First-principles data

Compound  Space group  System  Theory  Remark  Electron effective mass [m₀]
trigonal copper indium gallium oxide (Cu2InGaO4)  P-3m1  -  revPBE+D3(BJ)  doubtful: the gap is so narrow that the bands may be inverted  0.44
SiGe5N8  R-3m  -  PBE+D3(BJ)  -  0.40
tetragonal GeO8Sn2Zr  I-4  -  DFT (PBEsol)  -  0.28
MgCdZn8Se10  Pm  -  DFT (PBEsol)  -  0.10
monoclinic AlInN6Sc2Y2  Cm  -  DFT (PBEsol)  -  0.33
monoclinic scandium tantalum niobium oxide (Sc2TaNbO8)  P2  -  DFT (PBE)  -  1.96
Cd4Zn2SeSTe4  C2  -  DFT (LDA)  -  0.06
hexagonal tungsten(IV) sulfide (WS2)  P63/mmc  nanosheet, 2 layers  PBE+D3(BJ)  -  0.60